First-principles data

* hexagonal NiCrP (P6̄2m, hexagonal), neutral vacant P site (Va_P) (3-fold site), 27-atom cell, from the pure elements: MACE-MPA-0 (machine-learned potential) defect formation enthalpy ΔHf 2.9 eV
* orthorhombic Pd₄FeTi (Cmmm, orthorhombic), neutral Pd-on-Fe antisite defect (Pd_Fe), 36-atom cell, from the pure elements: PBEsol defect formation enthalpy ΔHf -0.6 eV
* tetragonal CdAg₂GeS₄ (I4̄2m, tetragonal), neutral vacant S site (Va_S), 32-atom cell, from the pure elements: r2SCAN defect formation enthalpy ΔHf 2.0 eV
* LaHI₂, neutral vacant H site (Va_H) in a sheet, 64-atom cell, from the pure elements: HSE06 defect formation enthalpy ΔHf 1.0 eV
* cubic CrCaNaH₆ (F4̄3m, cubic), neutral vacant Cr site (Va_Cr), 36-atom cell, from the pure elements: vdW-DF (remark: doubtful: it includes the strain energy of another functional's geometry) defect formation enthalpy ΔHf 2.4 eV
* trigonal PbFe₂Ba₃O₉ (P3̄m1, trigonal), neutral Pb-on-Fe antisite defect (Pb_Fe), 30-atom cell, from the pure elements: r²SCAN+rVV10 (remark: doubtful: it includes the strain energy of another functional's geometry) defect formation enthalpy ΔHf 1.8 eV
* hexagonal BiPt₂Sb (P6̄m2, hexagonal), neutral O interstitial (Oᵢ), 32-atom cell, from the pure elements: r2SCAN defect formation enthalpy ΔHf -0.1 eV
* tetragonal ordered Mg₀.₅Zn₀.₅Pd (P4/mmm, tetragonal), neutral Pd-on-Zn antisite defect (Pd_Zn), 32-atom cell, from the pure elements: r2SCAN defect formation enthalpy ΔHf 0.8 eV